At the r²SCAN level, the (0001) face of O3-sodium titanium disulfide (terminated by a half layer of Na over S) shows a surface energy per unit area of 0.74 J/m².
At the r²SCAN level, the (10-11) face of hexagonal Cr<sub>2</sub>GaN (chromium gallium nitride) (P6<sub>3</sub>/mmc, No. 194) (terminated by Cr over N) shows a work function φ of 3.97 eV.
According to r2SCAN with HSE06 band edges, Mg<sub>i</sub> in ordered inverse spinel dimagnesium titanate (remark: further charges may be stable) has an E<sub>ZPL</sub> (hole capture, initial charge +1) of 4.00 eV, a reorganisation energy λ for hole capture by a centre of charge +1 of 1.02 eV, an avg. phonon energy (h⁺ capture at q = +1) of 73 meV, a lower bound on the Huang–Rhys factor S for hole capture in charge state +1 of 13.9, a classical barrier ΔE<sub>b</sub> for non-radiative hole capture in the +1 charge state of 2.17 eV and a vertical emission energy for radiative hole capture by the +1 state of 2.98 eV.
According to r²SCAN, a neutral Si vacancy in CoNi3Si4 (P21/m) (site 2e at 0.18 0.25 0.46, Si-rich) has an unrelaxed defect formation energy of 2.32 eV and a change in total magnetization of 0.0 μ_B.
At the r2SCAN+rVV10 level, the (133) surface of SeS (Fddd) (ending in SeS over SeS and SeS) shows a scalar surface stress ½ Tr f (positive if tensile) of 0.1 N/m.
According to r2SCAN with HSE06 band edges, N<sub>O</sub> in tetragonal SrTiO<sub>3</sub> (strontium titanium oxide) (P4mm, No. 99) (1b site (0.5, 0.5, 0.02)) (remark: further charges may be stable; By its imaginary polar vibration the perfect crystal would distort at 0 K, and these numbers are for the undistorted form) has an E(3+/2+) - E<sub>VBM</sub> of 1.01 eV, an E<sub>CBM</sub> - E(3+/2+) of 2.35 eV, an E(2+/-) - E<sub>VBM</sub> of 1.39 eV and an E<sub>CBM</sub> - E(2+/-) of 1.96 eV.
At the r2SCAN with HSE06 band edges level, Li on Mg's site in Mg2SnS4 (Pnma) (site 4c at 0.23 0.25 0.5, in the growth that favours it most) (remark: further charges may be stable) shows a formation energy with the Fermi level at midgap of 0.46 eV.
According to r2SCAN+U, the (111) face of monoclinic Bi<sub>2</sub>CoMnO<sub>6</sub> (bismuth cobalt manganese oxide) (C2/c, No. 15) (terminated by O (out of Bi<sub>2</sub>O<sub>2</sub>) over Bi<sub>2</sub>O (out of Bi<sub>2</sub>O<sub>2</sub>) and O, from the bulk band edges) has an electron affinity (EA) of 3.83 eV.
At the r2SCAN+rVV10 with HSE06 band edges level, Cr on In's site in InAlSb2 (P-4m2) shows a number of unpaired spins in charge state 0 of 3, a number of unpaired spins in charge state -1 of 4 and a number of unpaired spins in charge state -2 of 5.
According to HSE, C<sub>La</sub> in hexagonal lanthanum(III) oxide (remark: C_La(-5) may not be converged; C_La can rearrange into a lower defect; the host may rearrange around C_La(-5); the host may rearrange around C_La(-4)) has an E(4-/5-) - E<sub>VBM</sub> of 4.39 eV and an E<sub>CBM</sub> - E(4-/5-) of 0.91 eV.
At the HSE level, Se<sub>i</sub> in rhombohedral ordered ZnSe<sub>0.5</sub>S<sub>0.5</sub> (R3m, No. 160) shows an E(+/0) - E<sub>VBM</sub> of 0.36 eV and an E<sub>CBM</sub> - E(+/0) of 2.25 eV.
According to r²SCAN, the (100) face of orthorhombic Fe<sub>5</sub>Ga<sub>2</sub>B<sub>2</sub> (iron gallium boride) (Cmce, No. 64) (terminated by Ga over 2 Fe) has a work function φ of 4.34 eV.
At the r²SCAN level, the (010) surface of HfTi2O (Cmmm) (ending in HfO over Ti) shows a work function φ of 3.20 eV.
According to r2SCAN+rVV10 with HSE06 band edges, H vacancy in C12H10MgO5S (C2/c) (site 8f at 0.19 0.31 0.2, in equilibrium with the phases into which the crystal would decompose) has a formation energy at the VBM for charge state +1 of 2.86 eV, a formation energy at the VBM for charge state 0 of 2.32 eV and a formation energy at the VBM for charge state -1 of 5.28 eV.
According to r²SCAN, the (1-10) face of triclinic Sr<sub>16</sub>Cu<sub>8</sub>O<sub>23</sub> (strontium copper oxide) (P-1, No. 2) (terminated by Sr<sub>8</sub>O<sub>8</sub> over Cu<sub>8</sub>O<sub>7</sub>) has a surface energy per unit area of 0.70 J/m².
According to r2SCAN+rVV10 with HSE06 band edges, Re on Mo's site in WMoSe4 (Cmm2) has a number of unpaired spins in charge state +1 of 0.00 and a number of unpaired spins in charge state 0 of 1.
According to r2SCAN+rVV10, monoclinic MnNb<sub>2</sub>S<sub>6</sub> (manganese niobium sulfide) (C2/m, No. 12) has a total magnetic moment per atom of 0.00 μB/atom.
According to r²SCAN, the (111) face of CsCl-type TmZn (terminated by a half layer of Zn over Tm) has a work function φ of 3.36 eV.
At the r2SCAN with HSE06 band edges level, O<sub>i</sub> in monoclinic CuInW<sub>2</sub>O<sub>8</sub> (copper indium tungsten oxide) (C2/c, No. 15) (remark: further charges may be stable) shows an E(0/2-) - E<sub>VBM</sub> of 0.30 eV and an E<sub>CBM</sub> - E(0/2-) of 1.38 eV.
At the r²SCAN level, the (11-20) face of hexagonal Y<sub>3</sub>CuSnS<sub>7</sub> (yttrium copper tin sulfide) (P6<sub>3</sub>, No. 173) (terminated by a half layer of Cu<sub>2</sub>Sn<sub>2</sub>S<sub>2</sub> over YS<sub>2</sub>, from the bulk band edges) shows an electron affinity (EA) of 4.14 eV.
At the r²SCAN level, the (0001) face of hexagonal VGe<sub>2</sub> (vanadium digermanide) (P6<sub>2</sub>22, No. 180) (terminated by VGe<sub>2</sub> over VGe<sub>2</sub>) shows a surface energy per unit area of 1.42 J/m².
According to r2SCAN+rVV10 with HSE06 band edges, Er on Ca's site in Ca6Sb2AsP (P21/c) (site 4e at 0.37 0.05 0.25, in the growth that favours it most) has a formation energy at the VBM for charge state +1 of 0.00 eV, a formation energy at the VBM for charge state 0 of 1.57 eV and a formation energy at the VBM for charge state -1 of 3.51 eV.
At the r2SCAN+rVV10 level, V<sub>Sb</sub>[0] in triclinic RbSbS<sub>2</sub> (P-1, No. 2) (Sb-rich chemical potentials, position 2i, (x, y, z) = (0.31, 0.42, 0.85)) shows a formation enthalpy of 2.44 eV.
According to DD-RSH-CAM, V<sub>As</sub> in monoclinic Sr<sub>2</sub>Zn<sub>2</sub>As<sub>3</sub> (strontium zinc arsenide) (C2/m, No. 12) (Wyck. 4i, x/a = 0.43, y/b = 0, z/c = 0.38) has an E(+/0) - E<sub>VBM</sub> of 0.54 eV, an E<sub>CBM</sub> - E(+/0) of 0.14 eV, an E(0/-) - E<sub>VBM</sub> of 0.62 eV and an E<sub>CBM</sub> - E(0/-) of 0.06 eV.
According to HSE, the random-alloy phase of Al<sub>0.75</sub>Ga<sub>1.25</sub>O<sub>3</sub> (R-3c, No. 167) has a calculated band gap with SOC of 5.58 eV, a calculated min. direct gap of 5.79 eV and a calculated bowing parameter b of the energy gap of 1.65 eV.
At the r²SCAN level, the (100) face of triclinic La<sub>2</sub>W<sub>2</sub>O<sub>9</sub> (lanthanum tungsten oxide) (P-1, No. 2) (terminated by O over La, from the bulk band edges) shows an electron affinity (EA) of 3.18 eV.
At the HSE level, the (N<sub>i</sub> + S<sub>N</sub>) complex in wurtzite gallium(III) nitride (P6<sub>3</sub>mc, No. 186) shows a binding energy (energy released on pairing) for Fermi energy at mid-gap of -0.73 eV, a binding energy (energy released on pairing) for Fermi energy at the conduction band edge of 0.67 eV and a binding energy (energy released on pairing) for neutral defects of 1.27 eV.
According to r2SCAN+U, the (11-20) surface of CrF3 (R-3c) (ending in 2 F over F) has a μ<sub>loc</sub> (topmost Cr atoms) of 2.24 μ_B.
At the r²SCAN level, the (10-11) face of rhombohedral MgIrF<sub>6</sub> (magnesium iridium fluoride) (R-3, No. 148) (terminated by a half layer of Mg over F) shows a μ<sub>loc</sub> (topmost Ir atoms) of 0.46 μ_B.
According to HSE, the (210) surface of MgHg3Te4 (P-43m) (ending in Hg (out of MgHg) over half a plane of Te, half a plane of Hg and 2 Te, from the bulk band edges) has an ionisation energy of 5.35 eV.
According to r²SCAN, V<sub>N</sub>[0] in hexagonal Al<sub>5</sub>C<sub>3</sub>N (P6<sub>3</sub>mc, No. 186) (N-rich regime) has a formation enthalpy of 5.18 eV.
At the r²SCAN level, a dilute solid solution of gallium in orthorhombic ScMnSi<sub>2</sub> (scandium manganese silicide) (Pbam, No. 55) (remark: it replaces Si) shows a solution enthalpy at the solid solubility limit of 0.17 eV and a solute-induced volume change of 4.1 Å³ per solute atom.